Computed values

| Crystal | System | Functional | Remark | Result |
|---|---|---|---|---|
| O dangling bond (backed by two Al) near the interface of amorphous Al₂O₃ on monolayer MoS₂ | z = 1.3 Å into amorphous Al₂O₃, with z = 0 at interface 1 | HSE06+D3(BJ) | one site in one model; the defect moves or rebonds away from this site; includes a wider rearrangement of the stack; its depth differs with its charge; this method missed its lab check | thermodynamic charge transition level ε(+1/-1) relative to the valence band maximum of monolayer MoS₂ 0.69 eV |
| O dangling bond (backed by two Hf) near the interface of amorphous HfO₂ on monolayer MoS₂ | z = 1.2 Å into amorphous HfO₂, with z = 0 at interface 1 | HSE06+D3(BJ) | one site in one model; a metastable level; this method missed its lab check | thermodynamic charge transition level ε(+1/0) relative to the valence band maximum of monolayer MoS₂ 0.52 eV; adiabatic (+1/0) trap level below the monolayer MoS₂ conduction band 1.60 eV; +1/0 CTL referenced to the VBM of amorphous HfO₂ 1.34 eV; trap level (+1/0) below EC of a-HfO₂ 4.21 eV |